DFT results

We ran the study of doping limits (r2SCAN, against HSE06's band edges) on Ag$_2$Au$_4$In$_3$Ga$_3$O$_{12}$ [C2/m] and found that its p-type doping limit above the valence-band top is -0.86 eV.
We ran the study of doping limits (r2SCAN+rVV10, against HSE06's band edges) on Cs$_2$Dy$_2$SeS$_3$ [R$\bar{3}$m] and found that its p-type doping limit above the valence-band top is -0.20 eV and its n-type doping limit below the conduction-band bottom is -0.80 eV.
We ran the study of doping limits (r2SCAN, against HSE06's band edges) on RbKCu$_2$Te$_2$ [P$\bar{3}$m1] and found that its p-type doping limit above the valence-band top is -1.15 eV and its n-type doping limit below the conduction-band bottom is 1.00 eV.
We ran the study of doping limits (r2SCAN+rVV10, against HSE06's band edges) on SrCaGe [Pnma] and found that its p-type doping limit above the valence-band top is -0.57 eV and its n-type doping limit below the conduction-band bottom is -0.66 eV.
We ran the study of doping limits (r2SCAN, against HSE06's band edges) on epsilon-Bi$_2$O$_3$ and found that its p-type doping limit above the valence-band top is 1.18 eV.
When CuAsS2 [Pnma] is calculated with the study of doping limits (r2SCAN+rVV10, against HSE06's band edges), the p-type doping limit above the valence-band top is -0.39 eV and the n-type doping limit below the conduction-band bottom is 0.59 eV.
When Mg$_2$RuBr$_6$ [R$\bar{3}$] is calculated with the study of doping limits (r2SCAN+rVV10, against HSE06's band edges), the p-type doping limit above the valence-band top is -0.80 eV and the n-type doping limit below the conduction-band bottom is 2.38 eV.
We ran the study of doping limits (r2SCAN+rVV10, against HSE06's band edges) on Al$_3$SbTe$_3$ [Cm] and found that its p-type doping limit above the valence-band top is 0.67 eV, its n-type doping limit below the conduction-band bottom is 0.14 eV and its lower doping limit is 0.14 eV.
When GaGeSe [R$\bar{3}$m] is calculated with the study of doping limits (r2SCAN+rVV10, against HSE06's band edges), the p-type doping limit above the valence-band top is -0.75 eV and the n-type doping limit below the conduction-band bottom is -0.23 eV.
We ran the study of doping limits (r2SCAN+rVV10, against HSE06's band edges) on rock-salt SrTe [Fm-3m] and found that its p-type doping limit above the valence-band top is -0.54 eV, its n-type doping limit below the conduction-band bottom is -1.40 eV and its higher doping limit is -0.54 eV.
We ran the study of doping limits (r2SCAN+rVV10, against HSE06's band edges) on BaAgScTe$_3$ [Cmcm] and found that its p-type doping limit above the valence-band top is -0.48 eV and its n-type doping limit below the conduction-band bottom is 0.58 eV.
We ran the study of doping limits (r2SCAN+rVV10, against HSE06's band edges) on SrY2Te4 [Pnma] and found that its p-type doping limit above the valence-band top is -0.23 eV and its n-type doping limit below the conduction-band bottom is -0.38 eV.